| compound | system | theory | remark | Gibbs energy of the first transition state relative to the separated reactants (Sn-F forms and H transfer, 25 °C) [kJ/mol] | Gibbs energy of the second transition state relative to the separated reactants (Sn-O breaks, 25 °C) [kJ/mol] |
|---|---|---|---|---|---|
| cleavage of the Sn–O bond between Sn(OH)3 and OGa(OH)2(H2O) by HF2⁻ in aqueous solution (cluster model, In/Ga/Zn/Sn oxide such as IGZO or ITO) | 3 additional explicit H₂O, etchant at 1 mol L⁻¹, path starting with binding of the new group at the metal center | r2SCAN-D4/SMD//B3LYP-D4 | this method missed its lab check; includes the metal's uptake of water; the metal may hold too few waters; forms with a further bridge, which can be much lower, were left out | -49.2 | -63.2 |